trigonal C1 N5 Ta2 W4 [P3m1, No. 156], Ti_W (site 1 of 4), 25% Ti doping by r2SCAN -> DOS within ~0.4 eV of E_F 0.312 states/eV per atom
tetragonal Fe1 Nb4 Ta3 [P4/mmm, No. 123], neutral V_Fe, 32-atom host supercell by r²SCAN+rVV10 -> DOS within ~0.4 eV of E_F 1.144 states/eV per atom, spin polarization ratio near the Fermi energy -2.05 %, maximum spin magnetic moment on a single atom 2.364 μ_B